Calculated properties

a-SiO2 with 4.1 surface OH sites per nm², band of the symmetric C-H stretch of CH2 bonded to C and N (the higher in wavenumber of 2 such; one mode per cell) at the reacting site before the step (O)2Hf(NEtMe)2* + H2O → (O)2Hf(NEtMe)(OH)* + HNEtMe (earlier: Hf(NEtMe)4 binds at O-H and loses NEtMe as HNEtMe, then the grafted group loses NEtMe as HNEtMe to another O-H), 1.5 nm² per periodic cell / rev-vdW-DF2 (remark: not checked against measurements; one small patch, and a learned potential made the glass) / infrared intensity (per cell, field normal to the surface): 4.2 km/mol